orthorhombic Ti₃Bi₂Nd₂O₁₂ (Aea2) by HSE06 with spin-orbit coupling where it matters, at 300 K (remark: without spin-orbit coupling) => electron density-of-states effective mass (HSE06) 1.25 m_e
T2-Al₂MgC₂, point defect Be(Al) by a hydrogen-like model (on r²SCAN's band mass) (remark: a hydrogen-like estimate) => acceptor transition level of the dopant relative to the valence-band maximum 0.02 eV, energy separation between the deepest defect level and the nearest band edge 0.02 eV
Ca3Zn3Te2O12 (Ia-3d) by r2SCAN => K_0 120 GPa
hexagonal Pd₅Ra (P6/mmm) by PBEsol => magnetic moment per atom 0.00 μB per atom
hexagonal NbSc₃N₄ (101̄0) (P6₃/mmc) by r2SCAN => surface energy per unit area 2.03 J m-2
NdScO3 (Pnma) by r2SCAN (remark: 4f moments left out) => magnetic moment per atom 0.00 μB per atom
cubic Ga₃RuBa (100) (Pm3̄m), slab: large by RPBE => C adsorption energy (RPBE) 2.79 eV, O adsorption energy (RPBE) -0.99 eV, RPBE adsorption energy difference E_ads(C) − E_ads(O) 3.78 eV
tetragonal MnGe₂O₆ (P4₂/mnm) by r2SCAN => heat of formation -1.88 eV atom⁻¹
Zr2BeAl3 (R-3m) by r2SCAN => magnetic moment per atom 0.00 μB per atom
rhombohedral BaTaReO₁₁P₂ (R3) by r2SCAN => calculated density 5.55 g/cm3, cohesive energy (E_coh) 6.06 eV atom⁻¹, density of states at the Fermi level 0.164 per eV per atom
orthorhombic Hf₃UC₄ (Cmmm) by PBEsol => atomic volume 12.9 Å³/atom
monoclinic SiSe (P2₁/c) by HSE06 => calculated minimum direct band gap 1.03 eV
LuTi2N2 (Immm) by r2SCAN => magnetic moment per atom 0.00 μB per atom
monoclinic Li₃As₄O₁₂ (C2/m) by r²SCAN+rVV10 => G-modulus 52 GPa, E-modulus 132 GPa
tetragonal Bi₁₇RhMg₁₈CaNa₁₇ (P4mm) by r²SCAN+rVV10 (remark: the magnetic order is undecided) => site magnetic moment (max.) 0.11 μB, magnetisation μ_0M 0.01 T, absolute spin polarisation at the Fermi level 93 %
monoclinic Al₃Co (010) (C2/m), nonmagnetic calculation by r2SCAN => work function Φ 4.60 eV
trigonal VS₂ (P3) by r²SCAN+rVV10 => calculated density 3.48 g/cm3, energy above the convex hull of competing phases 36 meV per atom, cohesive energy (E_coh) 4.72 eV atom⁻¹, density of states at the Fermi level 0.25 per eV per atom
Sr16Bi8AuSc7O48 (P-1), (001) surface by r2SCAN => surface energy per unit area 1.09 J m-2
orthorhombic SrCs₂F₄ (101) (Pbam) by r²SCAN+rVV10 => surface energy per unit area 0.39 J m-2
orthorhombic Cd₃SbI₃ (Cmc2₁) by r²SCAN+rVV10 => heat of formation -0.45 eV atom⁻¹
triclinic YB₃O₆ (P1̄) by r²SCAN+rVV10 => heat of formation -2.96 eV atom⁻¹
CdSiAsP (I212121), (012) surface by r²SCAN+rVV10 => surface energy per unit area 0.87 J m-2
orthorhombic Hg₂Ti₃B₄ (Immm) by r2SCAN => magnetic moment per atom 0.00 μB per atom
Sc6Zr2N7 (Fm-3m) by r2SCAN => calculated density 4.92 g/cm3, energy above the convex hull of competing phases 26 meV per atom, cohesive energy (E_coh) 6.61 eV atom⁻¹, density of states at the Fermi level 0.24 per eV per atom